Computed values

- Ce-alloyed polar Pca2₁ HfO2 with Ce on 6.25% of cation sites, coherently strained (111) film, +3% biaxial, disorder represented by one Hf30Ce2O64 quasirandom cell, single ferroelectric domain, 1-axis long, 3-axis parallel to the fluorite-referenced polarization: r²SCAN (remark: not checked against measurements) stiffness matrix element C11 115 GPa, stiffness matrix element C22 336 GPa, stiffness matrix element C33 337 GPa, stiffness matrix element C23 78 GPa, stiffness matrix element C13 -6 GPa, stiffness matrix element C12 19 GPa
- wurtzite GaN co-doped with Sr (8.33% of cation sites) and Si (8.33% of cation sites), stress-free, Ga40Sr4Si4N48 SQS supercell, one configuration, monodomain: LDA (remark: not checked against measurements) stiffness matrix element C11 307 GPa, stiffness matrix element C12 126 GPa, stiffness matrix element C13 107 GPa, stiffness matrix element C33 327 GPa, stiffness matrix element C44 80 GPa
- wurtzite AlN alloyed with Gd at 8.33% of the cation sites, (0001) monodomain film, in-plane biaxial strain -1%, a single quasi-random Al44Gd4N48 configuration: PBEsol (remark: not checked against measurements) stiffness matrix element C11 343 GPa, stiffness matrix element C12 147 GPa, stiffness matrix element C13 117 GPa, stiffness matrix element C33 329 GPa, stiffness matrix element C44 93 GPa
- Ti-alloyed polar Pca2₁ ZrO2 with Ti on 6.25% of cation sites, coherently strained (111) film, +3% biaxial, disorder represented by one Zr30Ti2O64 quasirandom cell, single ferroelectric domain, 1-axis long, 3-axis parallel to the fluorite-referenced polarization: LDA (remark: not checked against measurements) stiffness matrix element C11 229 GPa, stiffness matrix element C22 332 GPa, stiffness matrix element C33 352 GPa, stiffness matrix element C23 94 GPa, stiffness matrix element C13 53 GPa, stiffness matrix element C12 60 GPa
- orthorhombic Pca2₁ ZrO2, ε_biax = 0%, (101) film, monodomain, axes: 1 long, 3 along P (P = 0 in fluorite): LDA (remark: not checked against measurements) stiffness matrix element C11 405 GPa, stiffness matrix element C22 394 GPa, stiffness matrix element C33 373 GPa, stiffness matrix element C23 133 GPa, stiffness matrix element C13 129 GPa, stiffness matrix element C12 167 GPa
- polar orthorhombic (Pca21) ZrO2 with Mg on 3.12% of the cation sites and Ta on 6.25% of the cation sites, stress-free, one quasi-random Zr29Ta2MgO64 cell, single domain, axis 1 the long one and 3 along the polarization as counted from fluorite: PBEsol (remark: not checked against measurements) stiffness matrix element C11 354 GPa, stiffness matrix element C22 370 GPa, stiffness matrix element C33 360 GPa, stiffness matrix element C23 122 GPa, stiffness matrix element C13 106 GPa, stiffness matrix element C12 139 GPa
- polar Pca2₁ phase of ZrO2 with 9.38 cat.% Ni and compensating vacancies on 4.69% of O sites, 0 GPa, Zr29Ni3O61 quasirandom supercell, single configuration, single domain, 1-axis on the long axis, 3-axis on the polarization vector as defined from cubic fluorite: r²SCAN (remark: not checked against measurements) stiffness matrix element C11 279 GPa, stiffness matrix element C22 350 GPa, stiffness matrix element C33 344 GPa, stiffness matrix element C23 117 GPa, stiffness matrix element C13 81 GPa, stiffness matrix element C12 112 GPa
- Ge-doped wurtzite AlN with Ge on 18.8% of cation sites and charge-compensating vacancies on 6.25% of cation sites, stress-free, Al36Ge9N48 SQS supercell, one configuration, monodomain: HSE06 (remark: not checked against measurements) stiffness matrix element C11 357 GPa, stiffness matrix element C12 122 GPa, stiffness matrix element C13 96 GPa, stiffness matrix element C33 337 GPa, stiffness matrix element C44 107 GPa